DFT results

baddeleyite (zirconia), O–Cl complex (O_i–Cl_O), charge +1, on the O site with 3 Zr at 2.05 to 2.16 Å, atom: Zr with 6 O at 2.03 to 2.32 Å and 1 Cl at 2.45 Å, 2.5 Å from the defect by r2SCAN ΔSCF (remark: such values missed their lab check, which had only other elements) → Zr 3d binding energy shift with respect to the pristine bulk 0.23 eV, initial-state Zr 3d binding-energy shift with respect to the pristine crystal 0.31 eV, ΔEB(Zr 3d) due to final-state effects (vs. the pristine host) -0.08 eV